First-principles data

monoclinic Ni8SiGe7 (space group Pm), +0.8% biaxial strain in the (001) plane by DFT (PBEsol) → volume 13.1 Å³/atom